DFT results

Within HSE06, AlIn3Sb3As (Cm, No. 8) is found to have an average bond length from In to its 4 closest atoms of 2.783 Å.
InGa2AlP2As2 (Cm) was studied in HSE06, where its average bond length from In to its 4 closest atoms equals 2.559 Å and its average bond length from Ga to its 4 closest atoms equals 2.434 Å.
Within HSE06, In2Ag2SSe3 (C2, No. 5) is found to have an average bond length from In to its 4 closest atoms of 2.573 Å.
Within r²SCAN, Bi3InAlGa3Sb2 (P1, No. 1) is found to have an average bond length from In to its 4 closest atoms of 2.882 Å.
Within r²SCAN, InAlP2 (Cm, No. 8) is found to have an average bond length from In to its 4 closest atoms of 2.532 Å and an average bond length from Al to its 4 closest atoms of 2.395 Å.
In3Al2Ga2P7 (Imm2, No. 44) was studied in HSE06, where its average bond length from In to its 4 closest atoms equals 2.535 Å.
Within PBEsol, Pt2In2Hf (C2/m, No. 12) is found to have an average bond length from In to its 4 closest atoms of 2.811 Å.
Within r²SCAN, In2SSe2 (Cc, No. 9) is found to have an average bond length from In to its 4 closest atoms of 2.581 Å.
Within r²SCAN, In2CdGeSbAs3 (Cm, No. 8) is found to have an average bond length from In to its 4 closest atoms of 2.688 Å.
Within HSE06, Al2In2P3Sb (Cm, No. 8) is found to have an average bond length from In to its 4 closest atoms of 2.617 Å.
AlIn2PTe3 (Cm, No. 8) was studied in r²SCAN, where its average bond length from In to its 4 closest atoms equals 2.754 Å.
In2Li2S3Se (C2, No. 5) was studied in r²SCAN, where its average bond length from In to its 4 closest atoms equals 2.506 Å.